Computed values

formula, space group, method, remark, E_form [eV per atom]
Ag₃Cu₄, R3, DFT (LDA), doubtful: it includes the strain energy of another functional's geometry, 0.1
Bi2In2Ga2Se9, C2/m, PET-OMat-S+D3(BJ) (machine-learned potential), -, -0.4